Crystal; Symmetry; System; Theory; Result
AlSiO3; P-31m, no. 162; -; PET-MAD-S 1.6 (machine-learned potential); "elastic constant C44 58.13 GPa; isotropic Poisson ratio (VRH) 0.261; polycrystalline longitudinal sound velocity 9.426 km/s; polycrystalline shear wave velocity 5.364 km/s; θD from elastic constants 805.1 K"
Sb2CrO2S3; I4/mmm, no. 139; -; SevenNet-0 (machine-learned potential); "elastic constant C44 19.04 GPa; isotropic Poisson ratio (VRH) 0.296; polycrystalline longitudinal sound velocity 4.572 km/s; polycrystalline shear wave velocity 2.461 km/s; θD from elastic constants 322.6 K"
AuSiAs; R3m, no. 160; -; PET-OMat-S (machine-learned potential); "elastic constant C44 11.52 GPa; isotropic Poisson ratio (VRH) 0.302"
ordered In0.4Ga0.2Al0.4Sb; R3m, no. 160; -; GAM; "elastic constant C44 20.93 GPa; isotropic Poisson ratio (VRH) 0.237; Vickers hardness HV from an empirical formula 3.561 GPa; polycrystalline longitudinal sound velocity 3.811 km/s; polycrystalline shear wave velocity 2.238 km/s; θD from elastic constants 228.1 K"
CuNi2Zr; I-4m2, no. 119; -; SevenNet-l3i5 (machine-learned potential); "elastic constant C44 59.98 GPa; isotropic Poisson ratio (VRH) 0.376; polycrystalline longitudinal sound velocity 5.231 km/s; polycrystalline shear wave velocity 2.334 km/s; θD from elastic constants 327.3 K"
Hf2CAs; P6_3/mmc, no. 194; -; SevenNet-l3i5 (machine-learned potential); "elastic constant C44 99.54 GPa; isotropic Poisson ratio (VRH) 0.306; polycrystalline longitudinal sound velocity 4.815 km/s; polycrystalline shear wave velocity 2.547 km/s; θD from elastic constants 337.2 K"
BiLaCa2O6; R-3, no. 148; -; SevenNet-l3i5 (machine-learned potential); "elastic constant C44 50.91 GPa; isotropic Poisson ratio (VRH) 0.277; polycrystalline longitudinal sound velocity 5.540 km/s; polycrystalline shear wave velocity 3.076 km/s; θD from elastic constants 406.2 K"
TaPt2Ni; I-4m2; -; EAM (force field); "elastic constant C44 94.66 GPa; isotropic Poisson ratio (VRH) 0.408; polycrystalline longitudinal sound velocity 3.980 km/s; polycrystalline shear wave velocity 1.569 km/s; θD from elastic constants 217.2 K"
Ca2PtIn; P4/mmm; -; PET-MAD-S 1.6 (machine-learned potential); "elastic constant C44 39.16 GPa; isotropic Poisson ratio (VRH) 0.294; polycrystalline longitudinal sound velocity 3.494 km/s; polycrystalline shear wave velocity 1.888 km/s; θD from elastic constants 216.7 K"
ZnCaC2N4; R-3m, no. 166; periodic 1/1 multilayer; PBEsol; "elastic constant C44 6.96 GPa; isotropic Poisson ratio (VRH) 0.420; polycrystalline longitudinal sound velocity 6.060 km/s; polycrystalline shear wave velocity 2.249 km/s; θD from elastic constants 329.6 K"
W3NbTa; I4mm, no. 107; -; SevenNet-l3i5 (machine-learned potential); "elastic constant C44 69.97 GPa; isotropic Poisson ratio (VRH) 0.384; polycrystalline longitudinal sound velocity 4.644 km/s; polycrystalline shear wave velocity 2.016 km/s; θD from elastic constants 264.7 K"
AlGaInN3; P6_3mc, no. 186; -; PET-MAD-S 1.6 (machine-learned potential); "elastic constant C44 72.06 GPa; isotropic Poisson ratio (VRH) 0.286; Vickers hardness HV from an empirical formula 13.44 GPa; polycrystalline longitudinal sound velocity 7.236 km/s; polycrystalline shear wave velocity 3.963 km/s; θD from elastic constants 568.7 K"